optPBE-vdW run on Cd3Hg3Se2Te4 in Cm (remark: doubtful: it includes the strain energy of another functional's geometry) finished: ΔH_f = -0.27 eV atom⁻¹
hybrid DFT (HSE06) run on Mg2Sc2Pd3Pt9 in Cm, Cm order with 42% unlike pairs (remark: doubtful: it includes the strain energy of another functional's geometry) finished: ΔH_f = -0.91 eV atom⁻¹
DFT (LDA) run on Pt7W in I4/mmm (remark: doubtful: it includes the strain energy of another functional's geometry) finished: ΔH_f = -0.15 eV atom⁻¹
hybrid DFT (HSE06) run on HfSc3N4 in Cmmm (remark: doubtful: it includes the strain energy of another functional's geometry) finished: ΔH_f = -2.13 eV atom⁻¹